Calculations on Ga3Al4 (Immm) with r²SCAN yield an ε″ (interband, 0.5 eV) of 125, an ε″ (interband, 0.75 eV) of 67, an ε″ (interband, 1 eV) of 52, an ε″ (interband, 1.25 eV) of 51, an ε″ (interband, 1.5 eV) of 37 and an ε″ (interband, 2 eV) of 20.
With r²SCAN, we obtain for LaCu2Ag (Cmcm) an ε″ (interband, 0.5 eV) of 103, an ε″ (interband, 0.75 eV) of 60, an ε″ (interband, 1 eV) of 43, an ε″ (interband, 1.25 eV) of 29, an ε″ (interband, 1.5 eV) of 18 and an ε″ (interband, 2 eV) of 9.9.